DFT results

| Crystal | Symmetry | Functional | Result |
|---|---|---|---|
| PbY₂CdO₆ | R3, rhombohedral | r2SCAN shifted to the HSE06 gap | refractive index at long wavelengths 2.09; electronic permittivity 4.37; refractive index at 589 nm 2.18; birefringence at long wavelengths 0.050; birefringence at 589 nm 0.053; Abbe number 15 |
| Ba₃Zn₆Si₄TeO₂₀ | C2/m, monoclinic | r2SCAN shifted to the HSE06 gap | refractive index at long wavelengths 1.75; electronic permittivity 3.05; refractive index at 589 nm 1.77; birefringence at long wavelengths 0.026; birefringence at 589 nm 0.027; Abbe number 54 |
| Cs₂ZnTeS | P2₁/m, monoclinic | r2SCAN+rVV10 shifted to the HSE06 gap | refractive index at long wavelengths 2.06; electronic permittivity 4.26; refractive index at 589 nm 2.20; birefringence at long wavelengths 0.287; birefringence at 589 nm 0.427; onset of direct absorption at 1 per μm 2.64 eV |
| Cs₄CuAuP₂ | C2/m, monoclinic | r2SCAN+rVV10 shifted to the HSE06 gap | refractive index at long wavelengths 2.59; electronic permittivity 6.69; refractive index at 589 nm 3.06; birefringence at long wavelengths 0.453; birefringence at 589 nm 1.032; onset of direct absorption at 1 per μm 1.63 eV |
| Cd₂CoO₄ | P2₁/c, monoclinic | r2SCAN+U shifted to the HSE06 gap | refractive index at long wavelengths 2.62; electronic permittivity 6.87; refractive index at 589 nm 3.03; birefringence at long wavelengths 0.107; birefringence at 589 nm 0.150; onset of direct absorption at 1 per μm 2.28 eV |
| BiRhSe | P213 | r2SCAN shifted to the HSE06 gap | refractive index at long wavelengths 4.95; electronic permittivity 24.5; refractive index at 589 nm 4.64; onset of direct absorption at 1 per μm 1.02 eV; calculated onset above band gap 0.32 eV; onset of direct absorption at 10 per μm 1.09 eV |
| ZrVO₂Cl₂ | Pmm2, orthorhombic | r2SCAN+U+rVV10 shifted to the HSE06 gap | refractive index at long wavelengths 2.03; electronic permittivity 4.13; refractive index at 589 nm 2.22; birefringence at long wavelengths 0.115; birefringence at 589 nm 0.108; onset of direct absorption at 1 per μm 2.19 eV |
| MgPdF6 | R-3 | r2SCAN shifted to the HSE06 gap | refractive index at long wavelengths 1.71; electronic permittivity 2.92; refractive index at 589 nm 1.75; birefringence at long wavelengths 0.018; birefringence at 589 nm 0.021; Abbe number 26 |
| C₁₄H₁₂BrNO₄ | C2, monoclinic | r2SCAN+rVV10 shifted to the HSE06 gap | refractive index at long wavelengths 1.76; electronic permittivity 3.09; refractive index at 589 nm 1.80; birefringence at long wavelengths 0.303; birefringence at 589 nm 0.340; Abbe number 25 |
| NaVF₆ | C2/m, monoclinic | r2SCAN shifted to the HSE06 gap | refractive index at long wavelengths 1.57; electronic permittivity 2.45; refractive index at 589 nm 1.60; birefringence at long wavelengths 0.001; birefringence at 589 nm 0.001; Abbe number 23 |
| SrAg₂CuF₆ | P2₁/c, monoclinic | r2SCAN shifted to the HSE06 gap | refractive index at long wavelengths 1.58; electronic permittivity 2.51; refractive index at 589 nm 1.60; birefringence at long wavelengths 0.030; birefringence at 589 nm 0.034; Abbe number 52 |
| ordered KGa₀.₅Al₀.₅Se₂ | I4̄, tetragonal | r2SCAN+rVV10 shifted to the HSE06 gap | refractive index at long wavelengths 2.20; electronic permittivity 4.85; refractive index at 589 nm 2.32; birefringence at long wavelengths 0.137; birefringence at 589 nm 0.143; Abbe number 14 |
| NaGeVS₃ | P2₁/m, monoclinic | r2SCAN+rVV10 shifted to the HSE06 gap | refractive index at long wavelengths 2.98; electronic permittivity 8.88; refractive index at 589 nm 3.02; birefringence at long wavelengths 0.657; birefringence at 589 nm 1.352; onset of direct absorption at 1 per μm 1.18 eV |
| Rb₃Tl₂I₅ | C2/m, monoclinic | r2SCAN+rVV10 shifted to the HSE06 gap | refractive index at long wavelengths 1.94; electronic permittivity 3.78; refractive index at 589 nm 2.02; birefringence at long wavelengths 0.027; birefringence at 589 nm 0.038; Abbe number 16 |
| C10H8F3NO3S | P21 | r2SCAN+rVV10 shifted to the HSE06 gap | refractive index at long wavelengths 1.69; electronic permittivity 2.86; refractive index at 589 nm 1.72; birefringence at long wavelengths 0.123; birefringence at 589 nm 0.135; Abbe number 33 |
| SrScPO | Pmc2₁, orthorhombic | r2SCAN shifted to the HSE06 gap | refractive index at long wavelengths 2.36; electronic permittivity 5.55; refractive index at 589 nm 2.62; birefringence at long wavelengths 0.290; birefringence at 589 nm 0.436; onset of direct absorption at 1 per μm 2.47 eV |
| Na₂CuMnO₄ | P2/m, monoclinic | r2SCAN+U shifted to the HSE06 gap | refractive index at long wavelengths 2.16; electronic permittivity 4.66; refractive index at 589 nm 2.54; birefringence at long wavelengths 0.660; birefringence at 589 nm 0.739; onset of direct absorption at 1 per μm 2.01 eV |
| PtN₂S₂ | C2/m, monoclinic | r2SCAN+rVV10 shifted to the HSE06 gap | refractive index at long wavelengths 2.64; electronic permittivity 6.96; refractive index at 589 nm 3.03; birefringence at long wavelengths 0.554; birefringence at 589 nm 0.831; Abbe number 3.8 |
| CsRbGeTeS₂ | C2/m, monoclinic | r2SCAN+rVV10 shifted to the HSE06 gap | refractive index at long wavelengths 2.03; electronic permittivity 4.14; refractive index at 589 nm 2.14; birefringence at long wavelengths 0.222; birefringence at 589 nm 0.299; onset of direct absorption at 1 per μm 2.84 eV |
| NaLi3V4O12 | C2 | r2SCAN shifted to the HSE06 gap | refractive index at long wavelengths 1.97; electronic permittivity 3.87; refractive index at 589 nm 2.03; birefringence at long wavelengths 0.136; birefringence at 589 nm 0.138; Abbe number 23 |
| Fe₅O₈ | C2/m, monoclinic | r2SCAN+U shifted to the HSE06 gap | refractive index at long wavelengths 2.41; electronic permittivity 5.80; refractive index at 589 nm 2.64; birefringence at long wavelengths 0.190; birefringence at 589 nm 0.414; onset of direct absorption at 1 per μm 1.79 eV |
| ZnAlON | Pmc2₁, orthorhombic | r2SCAN shifted to the HSE06 gap | refractive index at long wavelengths 1.97; electronic permittivity 3.87; refractive index at 589 nm 2.01; birefringence at long wavelengths 0.056; birefringence at 589 nm 0.065; Abbe number 30 |
| K₂B₁₂F₁₂·2H₂O | P2₁/c, monoclinic | r2SCAN shifted to the HSE06 gap | refractive index at long wavelengths 1.56; electronic permittivity 2.42; refractive index at 589 nm 1.57; birefringence at long wavelengths 0.006; birefringence at 589 nm 0.006; Abbe number 55 |
| TlNdMgCl₆ | P3̄1c, trigonal | r2SCAN+rVV10 shifted to the HSE06 gap | refractive index at long wavelengths 1.77; electronic permittivity 3.14; refractive index at 589 nm 1.81; birefringence at long wavelengths 0.018; birefringence at 589 nm 0.019; Abbe number 32 |
| Na₂BSO₄F₃ | P1̄, triclinic | r2SCAN shifted to the HSE06 gap | refractive index at long wavelengths 1.46; electronic permittivity 2.12; refractive index at 589 nm 1.46; birefringence at long wavelengths 0.011; birefringence at 589 nm 0.011; Abbe number 100 |
| Na6CdBr6Cl2 | Fm-3m | r2SCAN+rVV10 shifted to the HSE06 gap | refractive index at long wavelengths 1.72; electronic permittivity 2.96; refractive index at 589 nm 1.75; Abbe number 34; onset of direct absorption at 1 per μm 4.87 eV; calculated onset above band gap 0.29 eV |
| Sr2UZrO6 | P21/c | r2SCAN+U shifted to the HSE06 gap | refractive index at long wavelengths 2.00; electronic permittivity 4.00; refractive index at 589 nm 2.05; birefringence at long wavelengths 0.011; birefringence at 589 nm 0.015; Abbe number 23 |
| LiTlDyCl₅ | C2/c, monoclinic | r2SCAN+rVV10 shifted to the HSE06 gap | refractive index at long wavelengths 1.79; electronic permittivity 3.19; refractive index at 589 nm 1.82; birefringence at long wavelengths 0.062; birefringence at 589 nm 0.069; Abbe number 32 |
| Na₂SrMnV₂O₈ | P2₁/c, monoclinic | r2SCAN+U shifted to the HSE06 gap | refractive index at long wavelengths 1.97; electronic permittivity 3.87; refractive index at 589 nm 2.03; birefringence at long wavelengths 0.004; birefringence at 589 nm 0.015; Abbe number 19 |
| RbV(SO₄)₂ | P3̄, trigonal | r2SCAN+U shifted to the HSE06 gap | refractive index at long wavelengths 1.64; electronic permittivity 2.70; refractive index at 589 nm 1.66; birefringence at long wavelengths 0.004; birefringence at 589 nm 0.007; Abbe number 40 |
| Rb₂Ag₂TiSe₄ | C222, orthorhombic | r2SCAN+rVV10 shifted to the HSE06 gap | refractive index at long wavelengths 2.34; electronic permittivity 5.49; refractive index at 589 nm 2.57; birefringence at long wavelengths 0.032; birefringence at 589 nm 0.037; onset of direct absorption at 1 per μm 2.62 eV |
| Zr₂NiRuSb₂ | I4̄2d, tetragonal | r2SCAN shifted to the HSE06 gap | refractive index at long wavelengths 4.08; electronic permittivity 16.7; refractive index at 589 nm 5.33; birefringence at long wavelengths 0.009; birefringence at 589 nm 0.505; onset of direct absorption at 1 per μm 1.49 eV |